First-principles data

HfIr5Al4 (P4/mmm) (+2.25% axial strain in the [001] direction) was studied in mBEEF, where its near-Fermi-level density of states (DOS, window half-width ≈ 0.2 eV) equals 0.187 states/eV per atom, its energy difference ΔE with respect to the unstrained lattice equals 5.951 meV per atom and its uniaxial normal stress (compression negative) equals 6.195 GPa. Within DFT (r2SCAN), Mn3Pt (Pm-3m) (parallel spin alignment) (remark: doubtful) is found to have a net magnetization of 3.07 Bohr magnetons per atom. Within DFT (r2SCAN), Ru2Nb2C3 (C2/m) (under biaxial strain of +1% in the (010) plane) is found to have a mean atomic volume of 12.1 Å3/atom. Mo2ZrS4Te2 (P-3m1) was studied in DFT (LDA), where its calculated band-gap energy equals 0.00 eV. Within r2SCAN-L, α-Al4SiC4 (under 4.5 GPa pressure) is found to have an electron effective mass m* of 0.34 mₑ. TaNb4As5 (R-3m) (at 6 GPa) was studied in DFT (LDA), where its calculated band-gap energy equals 0.00 eV. Pt7Sb (Fm-3m) was studied in rSCAN, where its near-Fermi-level density of states (DOS, window half-width ≈ 0.2 eV) equals 1.050 states/eV per atom. Mg2TiO4 (Imma) (under biaxial strain of -1.6% in the (010) plane) was studied in hybrid DFT (HSE06), where its mean atomic volume equals 10.4 Å3/atom. Within DFT (LDA), Z phase (NbCrN) is found to have a near-Fermi-level density of states (DOS, window half-width ≈ 0.2 eV) of 0.380 states/eV per atom. Ca2AuCu4As3 (P-4m2) (-1.2% biaxial strain in the (001) plane) was studied in DFT (PBEsol) (remark: doubtful), where its energy difference ΔE with respect to the unstrained lattice equals 1.736 meV per atom. Within DFT (r2SCAN), Sc5Bi4S (Immm) is found to have a formation energy per atom of -1.04 eV per atom. Within DFT (r2SCAN), FePt2Zn (P4/mmm) (under biaxial strain of +2.4% in the (001) plane) is found to have a near-Fermi-level density of states (DOS, window half-width ≈ 0.2 eV) of 0.464 states/eV per atom, an average Fermi velocity of 5.263 10⁵ m/s, a spin polarization ratio near the Fermi energy of -59.34 %, a max. atomic spin moment ms of 3.315 μB, an energy difference ΔE with respect to the unstrained lattice of 12.04 meV per atom and an average in-plane normal stress (+ tensile, − compressive) of 5.436 GPa. Within DFT (PBEsol), Pb2LiCuS2F2 (P-4m2) (-1.2% biaxial strain in the (001) plane) is found to have a mh* (harmonic average over directions) of 1.054 mₑ, an energy difference ΔE with respect to the unstrained lattice of 1.724 meV per atom and an average in-plane normal stress (+ tensile, − compressive) of -1.242 GPa. Within PET-OMAD-S (machine-learned potential), ordered Ga0.4Al0.6P (Cm) is found to have a mean atomic volume of 20.3 Å3/atom. Within r2SCAN-L, Rh3Te4 (C2/m) is found to have a near-Fermi-level density of states (DOS, window half-width ≈ 0.2 eV) of 0.501 states/eV per atom. Within LDA (VWN), Fe2ZrSi2 (I4/mmm) is found to have a near-Fermi-level density of states (DOS, window half-width ≈ 0.2 eV) of 0.801 states/eV per atom.